First-principles data

Formula; Space group; Functional; Result
BaCu2Ge3O9·H2O; Cmcm; r²SCAN; "density-of-states mass of conduction electrons 4.3 m₀; effective conduction band density of states (300 K) 2.2e+20 cm^-3; gap to the next-higher conduction band in the same spin channel 0.00 eV; energy of the opposite-spin conduction band minimum above the CBM 0.84 eV; mh 2.6 m₀; m*_DOS,h 6.2 m₀"
monoclinic ZnCrPa2O8; C2/m; r²SCAN; "density-of-states mass of conduction electrons 12 m₀; effective conduction band density of states (300 K) 9.8e+20 cm^-3; gap to the next-higher conduction band in the same spin channel 1.39 eV; mh 13 m₀; m*_DOS,h 11 m₀; effective density of states for holes at T = 300 K 8.7e+20 cm^-3"
monoclinic NaZnHf2F11; C2/m; r²SCAN; "density-of-states mass of conduction electrons 1.3 m₀; effective conduction band density of states (300 K) 3.6e+19 cm^-3; energy difference between the first and second conduction bands 0.07 eV; mh 3.6 m₀; m*_DOS,h 13 m₀; effective density of states for holes at T = 300 K 1.2e+21 cm^-3"
C9H7Br2NO2; Cc; r²SCAN+rVV10; "density-of-states mass of conduction electrons 5.2 m₀; effective conduction band density of states (300 K) 3e+20 cm^-3; energy difference between the first and second conduction bands 0.00 eV; mh 4.8 m₀; m*_DOS,h 6.6 m₀; effective density of states for holes at T = 300 K 4.3e+20 cm^-3"